{"formula": "L12 Ni3Ge", "sg": "Pm-3m", "case": "(211) surface", "xc": "r²SCAN", "surface energy [J/m²]": 2.12}
{"formula": "SrCd11Zn4S16", "sg": "I-42m, no. 121", "xc": "r²SCANh", "theoretical band gap with spin-orbit coupling [eV]": 2.39, "density [g/cm³]": 4.48, "energy above competing phases [meV/atom]": 48}
{"formula": "RhTa11N12", "sg": "C2, no. 5", "xc": "r²SCAN", "formation energy [eV per atom]": -1.17}
{"formula": "CdZn2Se2S", "sg": "Cmc21, no. 36", "xc": "r²SCAN+rVV10", "formation energy [eV per atom]": -0.82}
{"formula": "fergusonite yttrium tantalate", "sg": "C2/c, no. 15", "case": "Mg in an interstitial position (Mg_i)", "xc": "the study of a defect (r²SCAN, against HSE06's band edges, with one trapped carrier's self-interaction removed)", "defect's formation energy in mid-gap, under the growth that favours it [eV]": -0.01, "interstitial's formation energy in mid-gap, from its element [eV]": -1.32}
{"formula": "ordered Sc0.5In0.5N", "sg": "Pmma, no. 51", "xc": "HSE", "theoretical band gap [eV]": 1.89}
{"formula": "anti-Th3P4-type La4Sb3 (411) surface", "xc": "GGA-PBEsol", "surface energy [J/m²]": 0.96}
{"formula": "SrPbO3", "sg": "Pnma", "xc": "r²SCAN+rVV10", "bulk modulus [GPa]": 96}
{"formula": "LiHgI3 (110) surface", "sg": "Cmc21, no. 36", "xc": "r²SCAN+rVV10", "surface energy [J/m²]": 0.19}
{"formula": "Mo2In", "sg": "P-3m1", "case": "(01-11) surface", "xc": "RPBE", "adsorption energy of N by RPBE [eV]": -0.75}
{"formula": "SrCa3Pt (104) surface", "sg": "Pbcm, no. 57", "xc": "r²SCAN", "surface energy [J/m²]": 0.50}
{"formula": "hexagonal tungsten carbide", "case": "dilute-limit Os incorporation", "xc": "r²SCAN", "heat of solution of Os on W's site [eV]": 0.68, "heat of solution of Os on W's site at saturation [eV]": 0.68, "change of volume by one atom of Os on W's site [Å³]": -1.5, "binding energy of Os on W's site with a vacancy [eV]": 0.22}
{"formula": "CsRuS2", "sg": "C2/c, no. 15", "xc": "HSE", "theoretical band gap [eV]": 1.15}
{"formula": "Pd2PbBi", "sg": "Cm", "case": "(001) surface", "xc": "RPBE", "remark": "on the Pb side of (001), next to Pb and Pd", "barrier to splitting gaseous O2 in RPBE [eV]": 0.32, "transition-state energy for splitting O2 in RPBE [eV]": 0.30, "energy of O2's fragments side by side in RPBE [eV]": -1.71}
{"formula": "CePt2Be2N", "sg": "I4/mmm", "xc": "GGA-PBEsol", "largest atomic moment [μB]": 0.76, "magnetisation [T]": 0.14, "size of the spin polarisation at Fermi level [%]": 67, "lead of parallel spins over the best other order [meV per magnetic atom]": 29}
{"formula": "Ta7Al", "sg": "Pm-3, no. 200", "xc": "r²SCAN", "formation energy [eV per atom]": -0.10}
{"formula": "ScRhTe", "sg": "F-43m, no. 216", "xc": "HSE", "theoretical least direct gap [eV]": 0.99, "theoretical band gap with spin-orbit coupling [eV]": 0.91}
{"formula": "In3Mo15S19 (010) surface", "sg": "P21/m, no. 11", "xc": "r²SCAN", "surface energy [J/m²]": 0.69}
{"formula": "Mn2Ni5Ge", "sg": "P4/mmm, no. 123", "xc": "r²SCAN", "density [g/cm³]": 8.48, "energy above competing phases [meV/atom]": 23, "cohesive energy [eV/atom]": 4.45, "states at Fermi level [per eV per atom]": 0.48}
{"formula": "CuSbSe", "sg": "Pnma, no. 62", "xc": "r²SCAN+rVV10", "density [g/cm³]": 6.00, "energy above competing phases [meV/atom]": 19, "cohesive energy [eV/atom]": 3.36, "states at Fermi level [per eV per atom]": 0.03}
{"formula": "Sc5SnTe5", "sg": "C2/m, no. 12", "xc": "r²SCAN+rVV10", "volume [Å³ per atom]": 27.2}
{"formula": "Th2Co2Tl", "sg": "Cmmm, no. 65", "xc": "r²SCAN+rVV10", "shear modulus [GPa]": 33, "Young's modulus [GPa]": 89}
{"formula": "YTa2N4", "sg": "Cmcm", "xc": "r²SCAN", "density [g/cm³]": 10.30, "energy above competing phases [meV/atom]": -85, "cohesive energy [eV/atom]": 7.14, "states at Fermi level [per eV per atom]": 0.16}
{"formula": "Cu2HgSiTe2S2 (101) surface", "sg": "C2, no. 5", "xc": "HSE06, as a correction to r²SCAN+rVV10", "ionisation energy by HSE06 [eV]": 5.57, "electron affinity by HSE06 [eV]": 4.52}